Simulation summary

DFT-PBEsol gives zirconium molybdenum tungsten nitride (ZrMoWN3) (space group No. 36) a theoretical electronic band gap of 0.0 eV.
optB88-vdW gives MoN2O2Ti (space group No. 12) a theoretical electronic band gap of 1.5 eV.
GLLB-SC gives a (001) slab of diamond cubic elemental silicon (9.5 Å thick hydrogen-passivated film) a theoretical electronic band gap of 2.1 eV. Measurements on bulk Si (cubic, Fd-3m) find a band gap of 1.11 eV.
DFT-PBEsol predicts that a (11-20)-oriented slab of AlBN2 (parent-cubic {110} orientation, thickness of about 8 Å, with replacement of the outermost aluminum by antimony) has a theoretical electronic band gap of 2.5 eV.